formula; space group; system; theory; result; experimental value
CuLi2NbS4; I-4, tetragonal; -; r2SCAN meta-GGA; "modulus of rigidity (G) 16 GPa; Young's modulus of elasticity 43 GPa"; -
H6SrTa2; Fd-3m, cubic; -; the RPA on the volume (on r2SCAN's orbitals); V_0 (RPA) 9.86 Å³ per atom; -
TiGe5; C2/m; -; r2SCAN meta-GGA; net magnetization 0.00 Bohr magnetons per atom; -
Mn3C2N; P-6m2; -; r2SCAN meta-GGA; bulk modulus K 183 GPa; -
SbO2; P-1; (110) surface; r2SCAN meta-GGA; surface energy 0.50 J/m^2; -
CuF2FeHO2; P1, triclinic; -; r2SCAN+U+rVV10; "modulus of rigidity (G) 57 GPa; Young's modulus of elasticity 149 GPa"; -
La4Pt3Ru; Pmm2, orthorhombic; -; r2SCAN meta-GGA; E_form -0.99 eV per atom; -
CrVO4-type AlO4P; -; -; DD-RSH-CAM; calculated band-gap energy 10.02 eV; AlO4P (phase not stated): optical gap = 8.1 eV